{"compound": "BAl3N2As2", "space_group": "Cmm2", "method": "vdW-DF-cx", "DOS within ~0.2 eV of EF [states/eV per atom]": 0.239}
{"compound": "Fe4IrAl5", "space_group": "P4/mmm", "method": "r²SCAN", "DOS within ~0.2 eV of EF [states/eV per atom]": 0.805, "spin polarisation near the Fermi level [%]": -77.83, "largest on-site spin moment [μB]": 1.055}
{"compound": "Ba2OsP2", "space_group": "I4/mmm", "method": "EV93", "DOS within ~0.2 eV of EF [states/eV per atom]": 0.426, "spin polarisation near the Fermi level [%]": -44.84, "largest on-site spin moment [μB]": 0.278}
{"compound": "TlPtBiO6", "space_group": "P312", "system": "+1.6% (10-10) biaxial strain", "method": "LDA", "DOS within ~0.2 eV of EF [states/eV per atom]": 0.207}
{"compound": "epsilon-Co3N", "system": "spin-polarized, FM", "method": "PBEsol+SOC", "DOS within ~0.2 eV of EF [states/eV per atom]": 1.236, "largest on-site spin moment [μB]": 0.939, "maximum magnitude of the site-projected orbital moment [μB]": 0.033}
{"compound": "Co2Pd4Ni3", "space_group": "C2/m", "method": "BEEF-vdW", "DOS within ~0.2 eV of EF [states/eV per atom]": 1.184, "spin polarisation near the Fermi level [%]": -75.49, "largest on-site spin moment [μB]": 1.885}
{"compound": "Ta3ZrW2C3", "space_group": "P3m1", "method": "HSE", "DOS within ~0.2 eV of EF [states/eV per atom]": 0.386}
{"compound": "V4Mo3Co", "space_group": "P4/mmm", "method": "SCAN+rVV10", "DOS within ~0.2 eV of EF [states/eV per atom]": 0.756, "spin polarisation near the Fermi level [%]": 24.59, "largest on-site spin moment [μB]": 1.515}
{"compound": "Co3NiCu2", "space_group": "P4mm", "method": "revTPSS", "DOS within ~0.2 eV of EF [states/eV per atom]": 0.931, "spin polarisation near the Fermi level [%]": -66.26, "largest on-site spin moment [μB]": 1.725}
{"compound": "ordered GeS1.5Te0.5", "system": "sheet, under an in-plane biaxial strain of -1.6%", "method": "WC", "DOS within ~0.2 eV of EF [states/eV per atom]": 0.255}
{"compound": "Sc2PdSi2", "space_group": "C2/m", "system": "uniaxial strain ∥ [001]: -1.2%", "method": "GGA-PBEsol", "remark": "doubtful: the average over energy may be far from the value at the Fermi level itself, and can even change the other way", "DOS within ~0.2 eV of EF [states/eV per atom]": 0.705}
{"compound": "NiCuAl4", "space_group": "P3m1", "system": "-3% (10-10) biaxial strain", "method": "r²SCAN", "DOS within ~0.2 eV of EF [states/eV per atom]": 0.309, "average in-plane stress (tensile positive) [GPa]": -7.546}
{"compound": "Sr2LiAl7", "space_group": "P-4m2", "method": "r²SCAN", "remark": "doubtful", "DOS within ~0.2 eV of EF [states/eV per atom]": 0.313}
{"compound": "MgGa", "space_group": "C2/m", "method": "LDA", "DOS within ~0.2 eV of EF [states/eV per atom]": 0.376, "⟨vF⟩ [10⁵ m/s]": 10.61}
{"compound": "Ir3Pt2Al5", "space_group": "P4/mmm", "system": "+1% (001) biaxial strain", "method": "OFR2", "DOS within ~0.2 eV of EF [states/eV per atom]": 0.255, "average in-plane stress (tensile positive) [GPa]": 1.935}
{"compound": "Ni2PtCu4Al3", "space_group": "P3m1", "system": "at 4 GPa", "method": "r²SCAN", "DOS within ~0.2 eV of EF [states/eV per atom]": 0.370}